DFT results

| compound | functional | energy difference ΔE with respect to the starting configuration [eV] |
|---|---|---|
| Si: silicon with 1 Au, 2 C and 2 H added, and 2 Si removed, structure a54419 | PBEsol | -3.83 |